crystal, symmetry, system, theory, remark, result, experiment
Co₂Ir(112̄0), "P6̄m2, hexagonal", 5.2 Å film, r²SCAN, not the ground state, work function φ 4.88 eV, -
Cu2CdSiS4, Pmn21, "Ga substituting for Cd, 1 in 4", DSH, -, calculated widest band gap in the vicinity of the Fermi level 1.232 eV; calculated electronic gap between occupied and empty levels 0.736 eV; total spin magnetic moment of the cell 1 μB; largest single-site spin moment (m_max) 0.263 μB, "undoped Cu2CdSiS4 (orthorhombic, Pmn21): band gap 2.45 eV"
RbHoS2, R-3m, -, SevenNet-l3i5 (machine-learned potential), not the ground state, enthalpy of formation -1.87 eV/atom, -
ZnHg₃CdTe₅(112̄0), "R3m, rhombohedral", 4.5 Å film, HSE06, -, ionization potential (IP) 5.60 eV, -